{"formula": "amorphous Ga-Zn mixed oxide with a molar Ga-to-Zn ratio of 1:2", "case": "Zn atom (bonded to 4 O; to 5 O without the defect; 4.00 Å from the defect) at an O vacancy (charge 0; the missing O was bonded to 4 Zn; nearest metals Zn at 1.5 Å, Zn at 1.6 Å, Zn at 1.9 Å, Zn at 2.2 Å and Zn at 3.1 Å)", "xc": "HSE06 on r2SCAN geometries", "remark": "such values missed their lab check; a learned potential made the glass", "⁶⁷Zn quadrupolar coupling constant C_Q [MHz]": 39.0}
{"formula": "zinc-blende GaP", "sg": "F-43m", "case": "Mg on Ga's site next to Mg on Ga's site, charge -1, spin 1/2, about C2v symmetry, nucleus: Ga with 4 P at 2.35 to 2.37 Å, 5.97 Å from the atom with the most spin, mean of 2 alike", "xc": "HSE06", "remark": "probably depends on the cell's size", "site spin magnetisation (Voronoi-cell integration) [electrons]": 0.010, "l = 0 projected spin population in the atom's PAW sphere [electrons]": -0.001, "net p-electron spin within the atom's projector augmented-wave sphere [electrons]": 0.009, "d contribution to the site's PAW-sphere spin magnetisation [electrons]": 0.004}